Simulation summary

* alpha-PbO in P4/nmm, neutral Pb vacancy, under -1.5% of biaxial strain in the (001) plane, 32-atom cell, O-rich: r²SCAN+rVV10 (remark: doubtful: it includes the strain energy of another functional's geometry) ΔEf 2.04 eV
* monoclinic Ga3Sn in #8, substitutional zinc impurity at the gallium site (site 1 of 3), 1 of 24 replaced: revPBE (remark: doubtful: it includes the strain energy of another functional's geometry) substitution energy 0.07 eV